Simulation summary

transition-state theory on HSE06-D3(BJ)//r2SCAN+rVV10 run on a-Si3N4 (F: 4.3 nm⁻², NH: 4.3 nm⁻²), reaction F* + aniline → NHPh* + HF, cell footprint 1.16 nm², gas pressure set to 10 Pa (remark: r2SCAN+rVV10 missed its lab check on sticking probabilities; its edge-sharing tetrahedra may be unusually reactive; one patch of a glass that a learned potential made; the slab has a lower form; with estimated vibrations) finished: log10 of the net rate per site in s⁻¹, ignoring competing reactions (150 °C) = -9.9, log10 of the net rate per site in s⁻¹, ignoring competing reactions (250 °C) = -8.3, log10 of the net rate per site in s⁻¹, ignoring competing reactions (350 °C) = -7.2, log10 of the net rate per site in s⁻¹, ignoring competing reactions (450 °C) = -6.4
transition-state theory on ωB97M-V//r2SCAN+rVV10 run on amorphous SiO2 surface bearing 4.1 OH groups per nm², reaction O-H* + Mo(cht)(CO)3 → O-Mo(CO)3(cht·H)* (Mo(cht)(CO)3 = tricarbonyl(cycloheptatriene)molybdenum), cell footprint 1.45 nm², gas pressure set to 10 Pa (remark: r2SCAN+rVV10 missed its lab check on sticking probabilities; a lower path may exist; one patch of a glass that a learned potential made; the product can fall back, so it assumes a further step that takes 1 s; the slab has a lower form) finished: log10 of the net rate per site in s⁻¹, ignoring competing reactions (150 °C) = -1.5, log10 of the net rate per site in s⁻¹, ignoring competing reactions (250 °C) = -2.8, log10 of the net rate per site in s⁻¹, ignoring competing reactions (350 °C) = -4.6, log10 of the net rate per site in s⁻¹, ignoring competing reactions (450 °C) = -5.9
transition-state theory on r2SCAN+rVV10 run on bare W(110) slab, reaction Mo(CO)6 → Mo(CO)5* + CO* at a full inhibitor layer of aniline (bound by aniline → C6H6N* + ½ H2; 2.0 per nm²), cell footprint 1.48 nm², gas pressure set to 10 Pa (remark: not checked against measurements; an upper limit; other bonds change too; with estimated vibrations) finished: log10 of the net rate per site in s⁻¹, ignoring competing reactions (150 °C) = 4.2, log10 of the net rate per site in s⁻¹, ignoring competing reactions (250 °C) = 4.2, log10 of the net rate per site in s⁻¹, ignoring competing reactions (350 °C) = 4.1
transition-state theory on rev-vdW-DF2//r2SCAN+rVV10 run on bare Cu(111) slab, reaction Ru(EtCp)2 → C14H17Ru* + H* (by C-H scission; Ru(EtCp)2 = bis(ethylcyclopentadienyl)ruthenium) at a full inhibitor layer of acetic acid (bound by AcOH → C2H3O2* + ½ H2; 6.7 per nm²), less one molecule per cell,, cell footprint 1.48 nm², gas pressure set to 10 Pa (remark: not checked against measurements; an unconfirmed saddle; assumes that the H is carried off; the inhibitors move aside, over an unknown barrier; with estimated vibrations) finished: log10 of the net rate per site in s⁻¹, ignoring competing reactions (150 °C) = -14.5, log10 of the net rate per site in s⁻¹, ignoring competing reactions (250 °C) = -11.8, log10 of the net rate per site in s⁻¹, ignoring competing reactions (350 °C) = -10.0